DFT results

| compound | symmetry | case | theory | result |
|---|---|---|---|---|
| GaAlN2 | R-3m | - | HSE06 | calculated band gap 3.42 eV |
| TaPt | Pmma | uniaxial strain ∥ [001]: -1% | HSE06 | atomic volume 16.0 Å³/atom |
| Al2Se5 | I4/m | - | PET-MAD-S 1.6 (machine-learned potential) | formation energy from the elements -0.67 eV/atom |
| Cu2MnGeS2Te2 | Fmm2 | - | HSE06 | largest on-site spin moment 4.491 Bohr magnetons |